DFT results

| Formula | Symmetry | Theory | Volume [A^3/atom] |
|---|---|---|---|
| La4Mg2N4S | P-3m1 | r2SCAN+rVV10 | 17.6 |
| BaCa2MgCd5AsP5 | Cm | r²SCAN | 23.7 |
| BaMnAsF | P4/nmm | r²SCAN | 21.9 |
| Zr2TiCl6 | P63/m | r2SCAN+U+rVV10 | 21.2 |
| Ba2YAlO5 | P21/m | r²SCAN | 16.1 |
| Co3Ni4Zn | I4/mmm | r²SCAN | 10.9 |
| Na2BaMo2O8 | C2/c | r²SCAN | 15.4 |
| Dy6BiO12 | R-3 | r²SCAN | 13.9 |
| LiIr2As | Fm-3m | PBEsol | 12.8 |
| 2H-MoSe2 | - | rev-vdW-DF2 | 20.8 |
| Ca2Mg(CO3)3 | P-3c1 | r²SCAN | 11.2 |
| Tl2Ni2O7 | Fd-3m | r2SCAN+U | 10.7 |